Zr4SiC2 (Cmcm, no. 63) | DFT-HSE06 | calculated bandgap energy 0.0 eV
NaFe2BiO6 (R3), neutral Bi vacancy, 40-atom cell | SOGGA | total magnetization of the cell 26.95 μ_B | maximum site-projected spin moment 2.817 μ_B
AlInCu2SSe3 (P1, no. 1), neutral Xe in an interstitial position, 40 atoms per supercell, pure elements as reference | DFT-HSE06 (remark: doubtful: it includes the strain energy of another functional's geometry) | formation energy E_f 4.9 eV
barium magnesium zinc germanide (BaMg2Zn2Ge2) (R-3m, no. 166) | DFT-r2SCAN | density of states N(E) averaged over approximately E_F ± 0.4 eV 0.203 states/eV per atom